| Formula | Space group | System | Functional | V/N [Å³/atom] |
|---|---|---|---|---|
| Al1 La2 Y1 | P4/mmm | - | OFR2 | 29.9 |
| C2 Rh1 Y1 | Amm2 | uniaxially strained by +1% along [010] | hybrid DFT (HSE06) | 13.2 |